DFT results

compound & theory & remark & result \\
\hline
elementary step AlH$_2$(CH$_3$)* + * → AlH(CH$_3$)* + H* on Ni$_2$Al$_3$(10$\bar{1}$1) with Al termination & rev-vdW-DF2 & - & r(Al···H) of the scissile bond in the transition structure 3.10 angstrom; magnitude of the TS imaginary frequency with the slab atoms held fixed 356 cm-1; Bader charge on the adsorbate in the transition state (net) -1.16 e; ZPE difference between transition state and initial state -0.05 eV \\
the reaction AlH3Br* + ZrBr3* → ZrHBr3* + AlH2Br* on Al-terminated D023-ZrAl3(110) & rev-vdW-DF2 & - & r(Al···H) of the scissile bond in the transition structure 2.21 angstrom; TS H···Zr distance (bond formation) 3.04 angstrom; magnitude of the TS imaginary frequency with the slab atoms held fixed 486 cm-1; Bader charge on the adsorbate in the transition state (net) -2.19 e; ZPE difference between transition state and initial state -0.04 eV \\
RuCl(CO)$_3$* + AlH$_3$Cl* → RuHCl(CO)$_3$* + AlH$_2$Cl* step on the (110) surface of RuAl with mixed Al/Ru termination & rev-vdW-DF2 & further bonds break past the saddle & r(Al···H) of the scissile bond in the transition structure 1.89 angstrom; TS Ru···H distance (bond formation) 2.22 angstrom; magnitude of the TS imaginary frequency with the slab atoms held fixed 638 cm-1; Bader charge on the adsorbate in the transition state (net) -1.98 e; ZPE difference between transition state and initial state 0.01 eV \\